Simulation summary

crystal	case	theory	remark	Bader charge of F (ground state) [e]	Bader charge of F (with the core hole, counting its charge) [e]
AlN (0001) face with adsorbed fluorine (F/top-layer Al atomic ratio = 0.75)	surface F atom (bonded to Al, and to Si of the adsorbate; 0.1 Å below the adsorbate-free surface's top heavy atom) beside intact adsorbed SiCl4, 1.00 nm⁻² coverage	r²SCAN on r²SCAN+rVV10 geometries	the slab has an unscreened polarization field; at best metastable, as a reacted form is lower; a bond of the surface opens	-0.89	-0.11